Within r²SCAN with spin–orbit coupling, CsMnScCl₆ (P312, No. 149) is found to have an orbital moments (spins along c, Mn) of 0.005 μB and an orbital moments (spins along [1 −1 0], Mn) of 0.004 μB.

TlHgCl₃ (Pnma, No. 62) was studied in r²SCAN+rVV10 and r²SCAN, where its electron polaron mass equals 3.2 m_e.

Within DFT-r2SCAN, Ca3IrGa3Ge2 (P-62m) is found to have a quadrupole coupling size (Ir) of 224 MHz and a highest NQR line (Ir) of 112 MHz.

MnPd₂Pt₅ (I4/mmm, No. 139) was studied in r²SCAN with spin–orbit coupling, where its orbital moments (spins along c, Mn) equals 0.026 μB, its orbital moments (spins along c, Pd) equals 0.017 μB, its orbital moments (spins along [110], Mn) equals 0.032 μB and its orbital moments (spins along [110], Pd) equals 0.008 μB.

Within r²SCAN with spin–orbit coupling, Mn2Pt9Au (P4/mmm) is found to have a magnetic anisotropy constant of -0.12 MJ/m³ and a magnetic anisotropy energy of -0.068 meV per magnetic atom.

Within DFT-r2SCAN, Mg₂IrZn (Pmmn, No. 59) is found to have a field gradient Vzz (Ir) of 5.12 ×10²¹ V/m² and a field gradient's asymmetry (Ir) of 0.94.

CoAuGe₂ (R3̄m, No. 166) was studied in DFT-r2SCAN, where its field gradient Vzz (Au) equals -27.8 ×10²¹ V/m² and its field gradient's asymmetry (Au) equals 0.00.

Within r²SCAN with spin–orbit coupling, Fe₂Pd₃Pt₂ (C2/m, No. 12) is found to have a magnetic anisotropy constant of 1.44 MJ/m³, a magnetic anisotropy energy of 0.46 meV per magnetic atom, a magnetic anisotropy field of 3.8 T, a magnetic hardness parameter of 1.40 and a bound on the energy product of 185 kJ/m³.